Computed values

Cu1 Na1 O1 (P4/mmm, no. 123) was studied in DFT (PBE), where its calculated density equals 3.854 g/cm³, its mean distance to the closest neighbouring atom equals 2.034 Å, its a-axis length equals 3.485 Å, its unit cell dimension c equals 3.638 Å and its average of the 2 shortest interatomic distances from the Na site equals 2.464 Å. As1 Cu2 Mn2 Pb1 (P4mm, no. 99) was studied in DFT (PBEsol), where its calculated density equals 9.011 g/cm³, its mean distance to the closest neighbouring atom equals 2.594 Å, its a-axis length equals 3.904 Å, its unit cell dimension c equals 6.277 Å and its average of the 9 shortest interatomic distances from the Pb site equals 2.743 Å. Within DFT (PBEsol), Co8 Ge3 Si1 (Pmm2, no. 25) is found to have a calculated density of 9.108 g/cm³, a mean distance to the closest neighbouring atom of 2.315 Å, an a-axis length of 3.922 Å, a lattice constant b of 4.906 Å, a unit cell dimension c of 6.797 Å and a mean first-shell distance at the Co site of 2.513 Å. Within DFT (PBEsol), Ga1 N1 P1 Tl1 (R3m, no. 160) (at 3 GPa) is found to have a calculated density of 7.838 g/cm³, a mean distance to the closest neighbouring atom of 2.150 Å and an average of the 4 shortest interatomic distances from the Ga site of 2.015 Å.